First-principles data

We ran HSE06 on Ge6AsN7 (P31c) and found that its magnetic moment is 0.00 μB per atom.
When LiSr2BiSe (P63/mmc) is calculated with an optimally tuned hybrid with spin-orbit coupling, the calculated VBM–CBM gap is 1.29 eV.